Simulation summary

When HfIr₂Cu (No. 139) is calculated with GGA-PBEsol, the volume is 15 Å³/atom.
When Mg₂AuIn (No. 123) is calculated with r2SCAN+rVV10, the volume is 19 Å³/atom.